formula, space group, case, theory, result
CaRuO4, I41/amd, -, r2SCAN, shortest Ru–O bond length 1.77 angstrom; shortest Ca–O bond length 2.37 angstrom
corundum-type Mg₄Ta₂O₉, -, holes, r2SCAN + spin-orbit coupling, maximum PF/τ at 300 K 16 ×10¹⁰ W/(m K² s); maximum PF/τ at 600 K 20 ×10¹⁰ W/(m K² s); maximum PF/τ at 900 K 18 ×10¹⁰ W/(m K² s)
AgGaGeSe₄, "I4̄, #82", -, r2SCAN+rVV10 and r2SCAN, Froehlich coupling parameter of the electron polaron 0.334; electron polaron binding energy Ep 8.5 meV; m*_pol (electron) 0.19 m_e; average LO phonon energy 25 meV
hexagonal K₂GeF₆, "P6₃mc, #186", -, r2SCAN, highest polar LO phonon frequency 641 cm^-1
Ba₃BPS₇, "Pnma, #62", -, r2SCAN+rVV10, vibrational Helmholtz free energy at 50 K 44 meV atom⁻¹; vibrational Helmholtz free energy at 100 K 40 meV atom⁻¹; vibrational Helmholtz free energy at 200 K 21 meV atom⁻¹; vibrational Helmholtz free energy at 298 K -8 meV atom⁻¹; vibrational Helmholtz free energy at 600 K -134 meV atom⁻¹; vibrational Helmholtz free energy at 1000 K -360 meV atom⁻¹
BeAs₂, "P2₁/c, #14", holes, HSE06 + spin-orbit coupling, 900 K Seebeck coefficient when doped to 1e+18 carriers per cubic centimeter 619 μV K⁻¹; 900 K Seebeck coefficient when doped to 1e+19 carriers per cubic centimeter 422 μV K⁻¹; 900 K Seebeck coefficient when doped to 1e+20 carriers per cubic centimeter 230 μV K⁻¹; 900 K Seebeck coefficient when doped to 1e+21 carriers per cubic centimeter 82 μV K⁻¹
LaCoTeO₆, "P312, #149", -, r2SCAN+U, 1D u_rms(La) at 298 K 0.076 angstrom; 1D u_rms(Co) at 298 K 0.061 angstrom; 1D u_rms(Te) at 298 K 0.058 angstrom; 1D u_rms(O) at 298 K 0.083 angstrom
SrYPt₂As₂, "P6₃/mmc, #194", -, PBEsol + spin-orbit coupling, plasma frequency 3.7 eV; ⟨v_F²⟩^(1/2) 0.57 ×10⁶ m/s; sum of the spin-up and spin-down DOS at the Fermi energy 0.35 per eV per atom; electron–phonon coupling constant λ 0.47; transport EPC parameter 0.45; energy below which phonons contribute 50% of the transport coupling constant λtr 9.2 meV
AuInS2, Ibam, -, r2SCAN+rVV10 and r2SCAN, average LO phonon energy 28 meV
α-Fe₆Ga₅, -, at 600 K, r2SCAN, median phonon mean free path for heat conduction 8.9 nm; median vg of heat-carrying phonons 2.6 km s⁻¹; median heat-carrier lifetime 3.0 ps
Sr₂ZnO₃, "C2/c, #15", -, r2SCAN, hole Fröhlich mass 3.0 m_e; Fröhlich-model mass m* of conduction electrons 0.38 m_e
ZnBe₃O₄, "I4̄2m, #121", -, r2SCAN, average LO phonon energy 108 meV